crystal  system  functional  remark  activation energy of the vacancy hop relative to Nb's own (barrier difference less binding) [eV]
Hf_Nb in a-Ni₆₀Nb₄₀  site-averaged  RPBE on r2SCAN geometries  the same calculation in r2SCAN missed its lab check; a learned potential made the glass; only 2 sites gave a value; sites were chosen for an easy hop of the host's atom  -0.43